Simulation summary

Calculations on a free-standing (101) slab of monoclinic (P21/c) ZrO2 with 8 cation layers (double-sided H2O adsorption, 2 per side per 42 Å² cell) with PBEsol on r2SCAN+rVV10 geometries (remark: the same calculation in r2SCAN+rVV10 missed its lab check) yield a surface formation energy (mean of both faces, relative to the crystal and free H2O at 0 K) of 0.28 J m⁻² and an adsorption energy per H2O relative to the bare film (negative if favorable) of -1.725 eV. Calculations on a T-phase (P42/nmc) Hf0.5Zr0.5O2 (101) film with 5 layers of metal ions and vacuum on both sides ((hkl) in the 3.6 × 3.6 × 5.2 Å cell setting, Hf/Zr ordered in alternate planes, 1×2 in-plane supercell, no adsorbates) with PBEsol on r2SCAN+rVV10 geometries (remark: not checked against measurements; it may have no barrier to the lower form; only metastable) yield a surface formation energy (mean of both faces) of 1.19 J m⁻², a total energy relative to the bulk m-phase (P21/c) of 441.6 meV per cation and an absolute vacuum-level difference between the two surfaces of 0.03 eV. With PBEsol on r2SCAN+rVV10 geometries, we obtain for free-standing rs-GaN(110) (bulk space group Fm-3m, thickness of 10 cation layers) ((2×2) surface cell of 50 Å², 5 H2O adsorbed per side) (remark: the same calculation in r2SCAN+rVV10 missed its lab check) a surface formation energy (mean of both faces, relative to the crystal and free H2O at 0 K) of -2.23 J m⁻². Calculations on a P42/mnm bct AlN (100) film, free-standing, 6 cation layers (2×1 slab with H2O adsorbed on both sides, 3 per 33 Å² on each, indexed to a 5.3 × 5.3 × 3.1 Å cell) with r2SCAN+rVV10 (remark: this method missed its lab check) yield a surface formation energy (mean of both faces, relative to the crystal and free H2O at 0 K) of -1.87 J m⁻² and an adsorption energy per H2O relative to the bare film (negative if favorable) of -2.587 eV. With r2SCAN+rVV10, we obtain for a freestanding (001)-oriented HfO2 thin film 4 cation layers thick, cut from the ferroelectric orthorhombic Pca2_1 phase (polar along c, 1×2 lateral cell, O²⁻ excess on the positive face and equal deficit on the negative face, each 1 per 52 Å²) (remark: not checked against measurements; it may have no barrier to the lower form; only metastable) a surface formation energy (mean of both faces) of 2.35 J m⁻², a total energy relative to the bulk m-phase (P21/c) of 1003.3 meV per cation, an energy relative to the most stable structure found for this film of 174 meV per cation and an electron potential energy in vacuum outside the positive polar surface minus that outside the negative one of -0.89 eV. Calculations on the 6-cation-layer free-standing (100) slab of α-PbO2-structured GeO2 (Pbcn) (hkl in the 4.3 × 5.3 × 4.8 Å cell setting, 1 HF/25 Å² adsorbed on each face) with PBEsol on r2SCAN+rVV10 geometries (remark: not checked against measurements) yield a surface formation energy (mean of both faces, relative to the crystal and free HF at 0 K) of 0.33 J m⁻², an E_rel (refs. bulk P42/mnm rutile and free HF, 0 K) of 184.6 meV per cation, a ΔE_bulk of the parent crystal vs. rutile (P42/mnm) of 98.0 meV per cation and an adsorption energy per HF relative to the bare film (negative if favorable) of -2.069 eV. Calculations on the Co(40-41) surface (space group P63/mmc, hexagonal) (miscut from (10-10), no reconstruction, short first interlayer spacing on the terrace, second-lowest-energy step-edge termination (PBEsol), minimum coordination number 6 at Co) with RPBE on rescaled PBEsol geometries (remark: not checked against measurements) yield a surface formation energy of 2.20 J m⁻². In experiments on Co (Fm-3m), the mean surface energy is 1.95 J/m² (solid-vapour, near melting point). With LDA on r2SCAN+rVV10 geometries, we obtain for a P-3m1 hexagonal La2O3 (10-10) film, free-standing, 5 cation layers (pristine surface, indexed using lattice parameters 3.9, 3.9 and 6.1 Å) (remark: not checked against measurements) a surface formation energy (mean of both faces) of 1.59 J m⁻², a relative energy vs. bulk hexagonal P-3m1 phase of 474.8 meV per cation and an absolute vacuum-level difference between the two surfaces of 0.03 eV.